Computed values

formula, system, functional, remark, result
GaN (P63mc) with Zn on 2.08% of the Ga sites (9.2×10²⁰ cm⁻³), "periodic array of neutral dopants, at the undoped r2SCAN lattice, no spin-orbit coupling", LAK on r2SCAN geometries, not checked against measurements, shift of the valence band edge on doping (aligned at the host's cores) 0.114 eV; spectral weight kept by the valence band edge 87 %; share of the valence band edge on Zn 4.6 %; shift of the conduction band edge on doping (aligned at the host's cores) 0.053 eV; spectral weight kept by the conduction band edge 100 %; share of the conduction band edge on Zn 0.5 %
"Pb-doped SnO2 (P42/mnm, 6.25% of Sn sites substituted, 1.7×10²¹ cm⁻³)", "periodic charge-neutral doping, pristine r2SCAN lattice constants, SOC not included", HSE06 on r2SCAN geometries, not checked against measurements, shift of the valence band edge on doping (aligned at the host's cores) -0.021 eV; spectral weight kept by the valence band edge 99 %; share of the valence band edge on Pb 0.0 %; shift of the conduction band edge on doping (aligned at the host's cores) -0.177 eV; spectral weight kept by the conduction band edge 96 %; share of the conduction band edge on Pb 9.9 %
β-Ga2O3 (C2/m) with W on 8.33% of the Ga sites (3.2×10²¹ cm⁻³), "periodic array of neutral dopants, site beside 6 O, at the undoped r2SCAN lattice, site symmetry m, no spin-orbit coupling", TASK on r2SCAN geometries, not checked against measurements, shift of the valence band edge on doping (aligned at the host's cores) -0.086 eV; spectral weight kept by the valence band edge 96 %; share of the valence band edge on W 0.2 %; spin splitting of the valence band edge (minority minus majority) 0.030 eV; shift of the conduction band edge on doping (aligned at the host's cores) 0.203 eV; spectral weight kept by the conduction band edge 89 %
"Sc-substituted InGaZnO4 (R3m, 25% of the Ga sublattice, 3.1×10²¹ cm⁻³)", "ordered uncharged dopants in a crystal with separate gallium and zinc layers, r2SCAN-optimized lattice of the undoped material, spin-orbit effects ignored", LAK on r2SCAN geometries, not checked against measurements, shift of the valence band edge on doping (aligned at the host's cores) -0.005 eV; spectral weight kept by the valence band edge 98 %; share of the valence band edge on Sc 0.6 %; shift of the conduction band edge on doping (aligned at the host's cores) 0.241 eV; spectral weight kept by the conduction band edge 93 %; share of the conduction band edge on Sc 1.7 %
heavily cerium-doped SnO2 (P42/mnm) with 3.12% tin-site substitution (8.6×10²⁰ cm⁻³), "periodic charge-neutral doping, pristine r2SCAN lattice constants, SOC not included", r2SCAN meta-GGA, not checked against measurements, shift of the valence band edge on doping (aligned at the host's cores) -0.008 eV; spectral weight kept by the valence band edge 99 %; share of the valence band edge on Ce 0.0 %; shift of the conduction band edge on doping (aligned at the host's cores) 0.185 eV; spectral weight kept by the conduction band edge 92 %; share of the conduction band edge on Ce 0.3 %
F-43m InAs with [Bi_As] = 1.1×10²¹ cm⁻³ (6.25% of As sites), "non-SOC calculation, ordered array of charge-neutral dopants, undoped r2SCAN+rVV10 cell parameters", r2SCAN meta-GGA, not checked against measurements, shift of the valence band edge on doping (aligned at the host's cores) 0.116 eV; spectral weight kept by the valence band edge 93 %; share of the valence band edge on Bi 11 %; shift of the conduction band edge on doping (aligned at the host's cores) 0.047 eV; spectral weight kept by the conduction band edge 98 %; share of the conduction band edge on Bi 2.2 %
2H-WS2 (P63/mmc) with As on 1.56% of the S sites (5.7×10²⁰ cm⁻³), "bulk layered crystal, periodic array of neutral dopants, at the undoped r2SCAN+rVV10 lattice, no spin-orbit coupling", LAK on r2SCAN+rVV10 geometries, not checked against measurements, shift of the valence band edge on doping (aligned at the host's cores) 0.065 eV; spectral weight kept by the valence band edge 98 %; share of the valence band edge on As 1.5 %; shift of the conduction band edge on doping (aligned at the host's cores) 0.019 eV; spectral weight kept by the conduction band edge 98 %; share of the conduction band edge on As 0.2 %
"4H-SiC:Al (P63mc, [Al] = 1.0×10²¹ cm⁻³, 2.08% of Si sites)", "neutral dopants periodically arranged on hexagonal sites (4 C neighbors, symmetry 3m), undoped lattice constants from r2SCAN, SOC omitted", TASK on r2SCAN geometries, "not checked against measurements; another form is close in energy, and other methods may prefer it", shift of the valence band edge on doping (aligned at the host's cores) 0.063 eV; spectral weight kept by the valence band edge 96 %; share of the valence band edge on Al 1.2 %; shift of the conduction band edge on doping (aligned at the host's cores) 0.059 eV; spectral weight kept by the conduction band edge 99 %; share of the conduction band edge on Al 0.6 %
"heavily antimony-doped silicon (Fd-3m, 3.12% of sites substituted, 1.5×10²¹ cm⁻³)", "periodic charge-neutral doping, pristine r2SCAN lattice constants, SOC not included", HSE06 on r2SCAN geometries, not checked against measurements, shift of the valence band edge on doping (aligned at the host's cores) -0.076 eV; spectral weight kept by the valence band edge 99 %; share of the valence band edge on Sb 6.6 %; shift of the conduction band edge on doping (aligned at the host's cores) -0.151 eV; spectral weight kept by the conduction band edge 96 %; share of the conduction band edge on Sb 9.2 %
4H-SiC (space group P6₃mc) with 1.56% of the C atoms replaced by N (7.6×10²⁰ cm⁻³), "periodic supercell, dopant charge state q = 0, k site next to 4 Si, undoped r2SCAN cell parameters, site point group 3m, SOC not included", TASK on r2SCAN geometries, "not checked against measurements; another form is close in energy, and other methods may prefer it", shift of the valence band edge on doping (aligned at the host's cores) -0.028 eV; spectral weight kept by the valence band edge 97 %; share of the valence band edge on N 0.3 %; shift of the conduction band edge on doping (aligned at the host's cores) -0.092 eV; spectral weight kept by the conduction band edge 96 %; share of the conduction band edge on N 1.8 %
GaN (P63mc) with O on 2.08% of the N sites (9.2×10²⁰ cm⁻³), "periodic array of neutral dopants, at the undoped r2SCAN lattice, no spin-orbit coupling", LAK on r2SCAN geometries, not checked against measurements, shift of the valence band edge on doping (aligned at the host's cores) -0.045 eV; spectral weight kept by the valence band edge 97 %; share of the valence band edge on O 0.4 %; shift of the conduction band edge on doping (aligned at the host's cores) -0.145 eV; spectral weight kept by the conduction band edge 97 %; share of the conduction band edge on O 1.7 %
F-43m InP with [Bi_P] = 1.2×10²¹ cm⁻³ (6.25% of P sites), "non-SOC calculation, ordered array of charge-neutral dopants, undoped r2SCAN+rVV10 cell parameters", LAK on r2SCAN geometries, not checked against measurements, shift of the valence band edge on doping (aligned at the host's cores) 0.237 eV; spectral weight kept by the valence band edge 81 %; share of the valence band edge on Bi 16 %; shift of the conduction band edge on doping (aligned at the host's cores) 0.012 eV; spectral weight kept by the conduction band edge 92 %; share of the conduction band edge on Bi 1.7 %
InAs (space group F-43m) doped with 2.8×10²⁰ cm⁻³ Bi occupying 1.56% of the As sublattice, "non-SOC calculation, ordered array of charge-neutral dopants, undoped r2SCAN+rVV10 cell parameters", LAK on r2SCAN geometries, not checked against measurements, shift of the valence band edge on doping (aligned at the host's cores) 0.049 eV; spectral weight kept by the valence band edge 93 %; share of the valence band edge on Bi 5.5 %; shift of the conduction band edge on doping (aligned at the host's cores) 0.008 eV; spectral weight kept by the conduction band edge 99 %; share of the conduction band edge on Bi 0.6 %
F-43m InP with [Si_In] = 1.2×10²¹ cm⁻³ (6.25% of In sites), "non-SOC calculation, ordered array of charge-neutral dopants, undoped r2SCAN+rVV10 cell parameters", LAK on r2SCAN geometries, not checked against measurements, shift of the valence band edge on doping (aligned at the host's cores) -0.111 eV; spectral weight kept by the valence band edge 93 %; share of the valence band edge on Si 0.6 %; shift of the conduction band edge on doping (aligned at the host's cores) -0.226 eV; spectral weight kept by the conduction band edge 92 %; share of the conduction band edge on Si 4.2 %
Si (Fd-3m) with As on 1.85% of the Si sites (9.2×10²⁰ cm⁻³), "periodic array of neutral dopants, at the undoped r2SCAN lattice, no spin-orbit coupling", LAK on r2SCAN geometries, not checked against measurements, shift of the valence band edge on doping (aligned at the host's cores) -0.061 eV; spectral weight kept by the valence band edge 99 %; share of the valence band edge on As 1.6 %; shift of the conduction band edge on doping (aligned at the host's cores) -0.073 eV; spectral weight kept by the conduction band edge 94 %; share of the conduction band edge on As 4.5 %
InGaZnO4 (R3m) with Al on 25% of the Ga sites (3.1×10²¹ cm⁻³), "crystal with Ga and Zn in separate layers, periodic array of neutral dopants, at the undoped r2SCAN lattice, no spin-orbit coupling", r2SCAN meta-GGA, not checked against measurements, shift of the valence band edge on doping (aligned at the host's cores) -0.012 eV; spectral weight kept by the valence band edge 99 %; share of the valence band edge on Al 0.1 %; shift of the conduction band edge on doping (aligned at the host's cores) 0.126 eV; spectral weight kept by the conduction band edge 99 %; share of the conduction band edge on Al 2.2 %
2H-MoS2 (P63/mmc) with V on 12.5% of the Mo sites (2.3×10²¹ cm⁻³), "bulk layered crystal, periodic array of neutral dopants, at the undoped r2SCAN+rVV10 lattice, no spin-orbit coupling", LAK on r2SCAN+rVV10 geometries, not checked against measurements, shift of the valence band edge on doping (aligned at the host's cores) 0.267 eV; spectral weight kept by the valence band edge 91 %; share of the valence band edge on V 22 %; shift of the conduction band edge on doping (aligned at the host's cores) 0.110 eV; spectral weight kept by the conduction band edge 96 %; share of the conduction band edge on V 4.6 %
4H-SiC (P63mc) with Bi on 2.78% of the Si sites (1.3×10²¹ cm⁻³), "periodic array of neutral dopants, site beside 4 C (quasi-cubic), at the undoped r2SCAN lattice, site symmetry 3m, no spin-orbit coupling", TASK on r2SCAN geometries, "not checked against measurements; another form is close in energy, and other methods may prefer it; its carriers are neither clearly free nor bound", shift of the valence band edge on doping (aligned at the host's cores) -0.012 eV; spectral weight kept by the valence band edge 94 %; share of the valence band edge on Bi 2.0 %; shift of the conduction band edge on doping (aligned at the host's cores) -0.149 eV; spectral weight kept by the conduction band edge 91 %; share of the conduction band edge on Bi 16 %
hexagonal ZnO (P63mc) in which Si substitutes for 2.08% of the Zn (dopant concentration 8.8×10²⁰ cm⁻³), "periodic charge-neutral doping, pristine r2SCAN lattice constants, SOC not included", r2SCAN meta-GGA, not checked against measurements, shift of the valence band edge on doping (aligned at the host's cores) -0.023 eV; spectral weight kept by the valence band edge 85 %; share of the valence band edge on Si 0.0 %; shift of the conduction band edge on doping (aligned at the host's cores) -0.089 eV; spectral weight kept by the conduction band edge 98 %; share of the conduction band edge on Si 0.7 %
F-43m GaAs with [Bi_As] = 1.4×10²¹ cm⁻³ (6.25% of As sites), "periodic charge-neutral doping, pristine r2SCAN lattice constants, SOC not included", r2SCAN meta-GGA, not checked against measurements, shift of the valence band edge on doping (aligned at the host's cores) 0.144 eV; spectral weight kept by the valence band edge 92 %; share of the valence band edge on Bi 11 %; shift of the conduction band edge on doping (aligned at the host's cores) 0.043 eV; spectral weight kept by the conduction band edge 94 %; share of the conduction band edge on Bi 1.9 %
2H-MoS2 (P63/mmc) with Re on 12.5% of the Mo sites (2.3×10²¹ cm⁻³), "bulk layered crystal, periodic array of neutral dopants, at the undoped r2SCAN+rVV10 lattice, no spin-orbit coupling", r2SCAN on r2SCAN+rVV10 geometries, not checked against measurements, shift of the valence band edge on doping (aligned at the host's cores) -0.098 eV; spectral weight kept by the valence band edge 98 %; share of the valence band edge on Re 5.6 %; shift of the conduction band edge on doping (aligned at the host's cores) -0.120 eV; spectral weight kept by the conduction band edge 95 %; share of the conduction band edge on Re 15 %
2H-WS2 (P63/mmc) with V on 12.5% of the W sites (2.3×10²¹ cm⁻³), "bulk layered crystal, periodic array of neutral dopants, at the undoped r2SCAN+rVV10 lattice, no spin-orbit coupling", r2SCAN on r2SCAN+rVV10 geometries, not checked against measurements, shift of the valence band edge on doping (aligned at the host's cores) 0.233 eV; spectral weight kept by the valence band edge 91 %; share of the valence band edge on V 25 %; spin splitting of the valence band edge (minority minus majority) 0.051 eV; shift of the conduction band edge on doping (aligned at the host's cores) 0.100 eV; spectral weight kept by the conduction band edge 97 %
"Br-substituted β-Ga2O3 (C2/m, Br on O sites, Br/(Br+O) = 5.56 at.%, 3.2×10²¹ cm⁻³)", "periodic array of neutral dopants, site beside 3 Ga (1 of them tetrahedral), at the undoped r2SCAN lattice, no spin-orbit coupling", LAK on r2SCAN geometries, not checked against measurements; forms that distort the whole host were lower, shift of the valence band edge on doping (aligned at the host's cores) 0.231 eV; spectral weight kept by the valence band edge 65 %; share of the valence band edge on Br 21 %; shift of the conduction band edge on doping (aligned at the host's cores) -0.001 eV; spectral weight kept by the conduction band edge 91 %; share of the conduction band edge on Br 1.8 %
"4H-SiC:Sn (P63mc, [Sn] = 3.0×10²¹ cm⁻³, 6.25% of C sites)", "neutral dopants periodically arranged on hexagonal sites (4 Si neighbors, symmetry 3m), undoped lattice constants from r2SCAN, SOC omitted", LAK on r2SCAN geometries, "not checked against measurements; another form is close in energy, and other methods may prefer it; the doped cell is a semimetal", shift of the valence band edge on doping (aligned at the host's cores) -0.336 eV; spectral weight kept by the valence band edge 69 %; share of the valence band edge on Sn 0.5 %